Compound & Symmetry & Method & Remark & Result \\
\hline
GaAlSb2 & R3m & HSE06 with spin–orbit coupling & - & relaxation-time-normalized electrical conductivity of the undoped crystal at 600 K 0.0010 ×10¹⁸ per Ω m s; relaxation-time-normalized electrical conductivity of the undoped crystal at 900 K 0.028 ×10¹⁸ per Ω m s \\
AgScSe2 & P-3m1 & r2SCAN with spin–orbit coupling & The undoped crystal's own electrons and holes change the coefficient by 10 μV/K or more up to 10¹⁸ per cm³ at 900 K, and the second set's often at heavier doping and lower temperature too. Those values hang on the gap, and on giving electrons and holes the same relaxation time. r2SCAN usually makes a gap too narrow. HSE06 gives these bands a gap of 1.38 eV & undoped electrical conductivity over relaxation time along the a axis at 600 K 0.0016 ×10¹⁸ per Ω m s; undoped electrical conductivity over relaxation time along the a axis at 900 K 0.052 ×10¹⁸ per Ω m s; c-axis electrical conductivity per relaxation time σ/τ of the undoped material at 600 K 0.00081 ×10¹⁸ per Ω m s; c-axis electrical conductivity per relaxation time σ/τ of the undoped material at 900 K 0.031 ×10¹⁸ per Ω m s \\
NiN2Se2 & C2/m & r2SCAN with spin–orbit coupling & The undoped crystal's own electrons and holes change the coefficient by 10 μV/K or more up to 10²⁰ per cm³ at 300 K, up to 10²⁰ at 600 K and up to 10²⁰ at 900 K, and the second set's often at heavier doping and lower temperature too. Those values, of which some even have their sign reversed, hang on the gap, and on giving electrons and holes the same relaxation time. r2SCAN usually makes a gap too narrow. HSE06 gives these bands a gap of 0.30 eV & intrinsic conductivity per relaxation time σ/τ at 300 K along the least conductive axis 0.10 ×10¹⁸ per Ω m s; intrinsic conductivity per relaxation time σ/τ at 600 K along the least conductive axis 0.18 ×10¹⁸ per Ω m s; intrinsic conductivity per relaxation time σ/τ at 900 K along the least conductive axis 0.24 ×10¹⁸ per Ω m s \\
CuScHfS4 & Imma & HSE06 with spin–orbit coupling & - & undoped electrical conductivity over relaxation time along the a axis at 600 K 0.00071 ×10¹⁸ per Ω m s; undoped electrical conductivity over relaxation time along the a axis at 900 K 0.025 ×10¹⁸ per Ω m s; intrinsic σ/τ along b at 600 K 0.00068 ×10¹⁸ per Ω m s; intrinsic σ/τ along b at 900 K 0.024 ×10¹⁸ per Ω m s; c-axis electrical conductivity per relaxation time σ/τ of the undoped material at 600 K 0.00059 ×10¹⁸ per Ω m s; c-axis electrical conductivity per relaxation time σ/τ of the undoped material at 900 K 0.020 ×10¹⁸ per Ω m s \\
La2H5 & I4_1/amd & r2SCAN with spin–orbit coupling & The undoped crystal's own electrons and holes change the coefficient by 10 μV/K or more up to 10²¹ per cm³ at 300 K, up to 10²¹ at 600 K and up to 10²¹ at 900 K, and the second set's often at heavier doping and lower temperature too. Those values, of which some even have their sign reversed, hang on the overlap, and on giving electrons and holes the same relaxation time. r2SCAN can close a real gap. HSE06 gives these bands no gap & relaxation-time-normalized electrical conductivity of the undoped crystal at 300 K 110 ×10¹⁸ per Ω m s; relaxation-time-normalized electrical conductivity of the undoped crystal at 600 K 110 ×10¹⁸ per Ω m s; relaxation-time-normalized electrical conductivity of the undoped crystal at 900 K 110 ×10¹⁸ per Ω m s \\
w-BAs & - & HSE06 with spin–orbit coupling & - & undoped electrical conductivity over relaxation time along the a axis at 900 K 0.00027 ×10¹⁸ per Ω m s; c-axis electrical conductivity per relaxation time σ/τ of the undoped material at 900 K 0.00010 ×10¹⁸ per Ω m s \\
SrGa2Te4 & Cccm & r2SCAN with spin–orbit coupling & The undoped crystal's own electrons and holes change the coefficient by 10 μV/K or more up to 10¹⁸ per cm³ at 600 K and up to 10¹⁹ at 900 K, and the second set's often at heavier doping and lower temperature too. Those values, of which some even have their sign reversed, hang on the gap, and on giving electrons and holes the same relaxation time. r2SCAN usually makes a gap too narrow. HSE06 gives these bands a gap of 0.85 eV & c-axis electrical conductivity per relaxation time σ/τ of the undoped material at 300 K 4.4e-05 ×10¹⁸ per Ω m s; c-axis electrical conductivity per relaxation time σ/τ of the undoped material at 600 K 0.022 ×10¹⁸ per Ω m s; c-axis electrical conductivity per relaxation time σ/τ of the undoped material at 900 K 0.23 ×10¹⁸ per Ω m s \\
Fe3Al2Si4 & Cmcm & r2SCAN with spin–orbit coupling & The undoped crystal's own electrons and holes change the coefficient by 10 μV/K or more up to 10²¹ per cm³ at 300 K, up to 10²¹ at 600 K and up to 10²¹ at 900 K, and the second set's often at heavier doping and lower temperature too. Those values hang on the overlap, and on giving electrons and holes the same relaxation time & undoped electrical conductivity over relaxation time along the a axis at 300 K 580 ×10¹⁸ per Ω m s; undoped electrical conductivity over relaxation time along the a axis at 600 K 580 ×10¹⁸ per Ω m s; undoped electrical conductivity over relaxation time along the a axis at 900 K 570 ×10¹⁸ per Ω m s; intrinsic σ/τ along b at 300 K 22 ×10¹⁸ per Ω m s; intrinsic σ/τ along b at 600 K 23 ×10¹⁸ per Ω m s; intrinsic σ/τ along b at 900 K 25 ×10¹⁸ per Ω m s \\
NaZnP & P4/nmm & HSE06 with spin–orbit coupling & - & relaxation-time-normalized electrical conductivity of the undoped crystal at 900 K 0.00022 ×10¹⁸ per Ω m s \\
ordered ZnSn0.5Si0.5N2 & Pmn2_1 & r2SCAN with spin–orbit coupling & - & relaxation-time-normalized electrical conductivity of the undoped crystal at 900 K 0.00039 ×10¹⁸ per Ω m s \\
HfPdSi & Pnma & HSE06 with spin–orbit coupling & - & relaxation-time-normalized electrical conductivity of the undoped crystal at 300 K 23 ×10¹⁸ per Ω m s; relaxation-time-normalized electrical conductivity of the undoped crystal at 600 K 27 ×10¹⁸ per Ω m s; relaxation-time-normalized electrical conductivity of the undoped crystal at 900 K 33 ×10¹⁸ per Ω m s \\
Sb2Te3 & C2/m & HSE06 with spin–orbit coupling & - & relaxation-time-normalized electrical conductivity of the undoped crystal at 300 K 0.0012 ×10¹⁸ per Ω m s; relaxation-time-normalized electrical conductivity of the undoped crystal at 600 K 0.15 ×10¹⁸ per Ω m s; relaxation-time-normalized electrical conductivity of the undoped crystal at 900 K 0.99 ×10¹⁸ per Ω m s \\